[DFT (PBEsol)] Cd2HgZnS4 in P-4m2: volume per atom = 23.4 Å³ per atom
[DFT (PBEsol)] MnPt5 in Cmmm: volume per atom = 14.7 Å³ per atom